DFT results

MnFe₂ZnN in P4/mmm, tetragonal, Cd(Fe), 1 out of 12 by HSE06 hybrid DFT => net spin moment of the cell 46.36 μB, largest spin moment on one atom 3.451 μB
LaNiO6At in P312, neutral H interstitial, 27-atom cell by r2SCAN meta-GGA => net spin moment of the cell 1 μB
8H-carborundum, Pd(Si) (site 1 of 4), 3.12% Pd-doped by DFT (PBEsol) (remark: doubtful: the moment doesn't fit the electron count, so bands are partly filled on this k-mesh) => net spin moment of the cell 0.755 μB, largest spin moment on one atom 0.216 μB
GaAl₂BAs₄ in R3m, rhombohedral, As(Al)× (site 2 of 2), 32-atom supercell by HSE06 hybrid DFT (remark: doubtful) => net spin moment of the cell 0.499 μB, largest spin moment on one atom 0.037 μB
caesium tellurite in P3, trigonal, Bi(Te), 1 out of 6 by SCAN => net spin moment of the cell 1 μB, largest spin moment on one atom 0.243 μB
InGaAl₂O₆ in R-3, rhombohedral, V(In)×, 40-atom supercell by MGGAC => net spin moment of the cell 2.979 μB, largest spin moment on one atom 0.312 μB
Ba2V2O7 in C2/m, Y substituting for Ba, 16.7% Y by r2SCAN+D3(BJ)-ATM => net spin moment of the cell 1 μB, largest spin moment on one atom 0.192 μB
orthorhombic lanthanum indium oxide in Pnma, orthorhombic, Re(In), 12.5% Re-doped by WC => net spin moment of the cell 2.008 μB, largest spin moment on one atom 1.443 μB
GdFeO3-type YTiO₃, Mg(Y), 1 out of 8 by HLE17 => net spin moment of the cell 7 μB, largest spin moment on one atom 0.863 μB
RbLi₂InCl₆ in R-3, rhombohedral, V(Cl)×, 30-atom supercell by r2SCAN meta-GGA => net spin moment of the cell 1 μB, largest spin moment on one atom 0.296 μB
LiBaSb in P6₃/mmc, hexagonal, V(Ba)×, 24-atom supercell by r2SCAN meta-GGA (remark: doubtful) => net spin moment of the cell 0.220 μB, largest spin moment on one atom 0.026 μB
LiNiF₃ in R-3, rhombohedral, Ni(Li)×, 40-atom supercell by WC (remark: doubtful: the moment doesn't fit the electron count, so bands are partly filled on this k-mesh) => net spin moment of the cell 1.526 μB, largest spin moment on one atom 1.593 μB
Zn₇S₂Te₅ in R3m, rhombohedral, V(Zn)× (site 6 of 7), 42-atom supercell by BLYP+D3 (remark: doubtful) => net spin moment of the cell 0.343 μB, largest spin moment on one atom 0.088 μB
BaCo₂F₆ in P-31m, trigonal, Fe(Co), 1 out of 6 by r2SCAN+rVV10 => net spin moment of the cell 19 μB, largest spin moment on one atom 3.600 μB
CsCaMnCl6 in C2, neutral Cs interstitial, 27-atom cell by r2SCAN meta-GGA => net spin moment of the cell 13 μB, largest spin moment on one atom 4.569 μB
CaIn₂TiO₆ in R3, rhombohedral, Hg(In) (site 2 of 2), 1 out of 14 by HSE06 hybrid DFT => net spin moment of the cell 1 μB, largest spin moment on one atom 0.188 μB
Mg₃Zn₃S₄Se₂ in P3m1, trigonal, P(S) (site 3 of 4), 6.25% P-doped by r2SCAN+rVV10 (remark: doubtful: the moment doesn't fit the electron count, so bands are partly filled on this k-mesh) => net spin moment of the cell 0.794 μB, largest spin moment on one atom 0.264 μB
BeLa₃LuS₇ in P6₃, hexagonal, P(S) (site 1 of 3), 1 out of 14 by SOGGA (remark: doubtful) => net spin moment of the cell 0.945 μB
aluminium nitride in F-43m, cubic, Hf(Al), 6.25% Hf-doped by DFT (PBEsol) (remark: doubtful) => net spin moment of the cell 0.218 μB, largest spin moment on one atom 0.010 μB
La2Te3MoO12 in Pnma, Bi substituting for Te (6-fold site), 1 in 12 by HLE17 => net spin moment of the cell 1 μB, largest spin moment on one atom 0.386 μB
alpha-copper(II) orthovanadate in P-1, triclinic, Fe(V), 1 out of 4 by SCAN+rVV10 => net spin moment of the cell 7 μB, largest spin moment on one atom 0.882 μB
BaMoO₃ in R-3m, rhombohedral, V(O)× (site 2 of 2), 30-atom supercell by DFT (PBEsol) (remark: doubtful) => net spin moment of the cell 0.000 μB
Ga₄BAs₄Sb in R3m, rhombohedral, V(As)× (site 1 of 4), 40-atom supercell by vdW-DF2 (remark: doubtful: the moment doesn't fit the electron count, so bands are partly filled on this k-mesh) => net spin moment of the cell 0.543 μB, largest spin moment on one atom 0.043 μB
Fe₃Al₂Si₃ in P-1, triclinic, S(Si) (11-fold site), 1 out of 12 by DFT (PBEsol) => net spin moment of the cell 2 μB, largest spin moment on one atom 0.427 μB
Cd₈S₄SeTe₃ in P1, triclinic, V(Cd)× (site 3 of 8), 32-atom supercell by DFT (PBEsol) (remark: doubtful) => net spin moment of the cell 0.324 μB, largest spin moment on one atom 0.072 μB
Sr₂TiCrO₆ in Fm-3m, cubic, N(O), 1 out of 24 by HSE06 hybrid DFT => net spin moment of the cell 7 μB, largest spin moment on one atom 1.766 μB
thortveitite-type indium digermanate, Re(In), 1 out of 6 by DFT (PBEsol) (remark: doubtful: the moment doesn't fit the electron count, so bands are partly filled on this k-mesh) => net spin moment of the cell 2.704 μB, largest spin moment on one atom 1.453 μB
rubidium perrhenate in I4₁/a, tetragonal, W(Re), 1 out of 8 by optB86b-vdW => net spin moment of the cell 1.003 μB, largest spin moment on one atom 0.201 μB
Ba₂IrO₄ in P4/mmm, tetragonal, V(O)×, 28-atom supercell by DFT-LDA (remark: not the ground state) => net spin moment of the cell 7.976 μB, largest spin moment on one atom 1.478 μB
cubic pyrochlore calcium pyrotantalate, Si(O) (next to 4 Ca), 1 out of 28 by DFT (PBEsol) => net spin moment of the cell 2.002 μB
Mn₃B₂O₆ in Pnnm, orthorhombic, Se(O) (site 1 of 2), 1 out of 24 by MVS (remark: not the ground state) => net spin moment of the cell 60 μB, largest spin moment on one atom 4.611 μB
CrAsSe in Pca21, neutral As interstitial, 24-atom cell by r2SCAN meta-GGA (remark: doubtful: the moment doesn't fit the electron count, so bands are partly filled on this k-mesh) => net spin moment of the cell 21.42 μB, largest spin moment on one atom 3.031 μB